Computed values

formula; symmetry; case; method; remark; result
BaSrSnTiO6; F-43m; -; GGA-PBEsol; -; elastic Debye temperature 566.7 K
HfSn₂Pt₂S₁₀; P3m1; -; HSE; -; "computed widest gap near the Fermi level 1.004 eV; computed gap between filled and empty levels 1.004 eV"
Ta2CrRu; Fm-3m; neutral Ru-on-Ta antisite, 32-atom cell; HSE; -; density of states within about 0.4 eV of the Fermi level 0.242 states/eV per atom
ScZrIrAg; F4̄3m; (1 1 0) facet, 4.7 Å slab; SG4; -; computed band gap 0.00 eV
CuNiO2; C2/m; (100) surface, 7.2 Å film; r²SCAN; doubtful; work function 4.57 eV
Ba₃Ge₂Si₂; Immm; neutral Ge interstitial, simulation box of 35 atoms; HSE; -; density of states within about 0.4 eV of the Fermi level 0.358 states/eV per atom
Mg₂Y₃Al; P3̄m1; substitutional Au on the Mg site, 1/12 substitution; r²SCAN; -; substitution energy -1.47 eV
Hf₂VRh₅; Pbam; substitutional Zr on the Hf site, 1/8 substitution; r²SCAN; -; density of states within about 0.4 eV of the Fermi level 0.655 states/eV per atom
SrZnGa; Imm2; (1 0 0) facet, 9.2 Å slab; r²SCAN; -; work function 3.36 eV
Bi₂OSF₂; Pmc2₁; (1 1 0) facet, 3.4 Å slab; GGA-PBEsol; -; "mean distance to the nearest neighbour 2.223 Å; distance between the film's outermost nuclei 3.011 Å; shortest distance between two atoms 2.026 Å"
Zr₆RhSn; Pm3̄; substitutional Pt on the Rh site, 1/4 substitution; HSE; -; density of states within about 0.4 eV of the Fermi level 0.841 states/eV per atom
VPdTe₄; -; substitutional Cr on the vanadium site in a sheet, 1/6 substitution; r²SCAN; doubtful; work function 4.93 eV
WPt3; P63/mmc; -; MS1; -; density of states within about 0.4 eV of the Fermi level 0.588 states/eV per atom
CoGe; R3̄m; -; mBEEF; -; volume 11.9 Å³ per atom
Mn₅FeGeGa; Amm2; -; r²SCAN; doubtful: it includes the strain energy of another functional's geometry; energy of formation 0.09 eV per atom
Ca₅Cu₂Cd; I4/mcm; -; GGA-PBEsol; -; density of states within about 0.4 eV of the Fermi level 0.703 states/eV per atom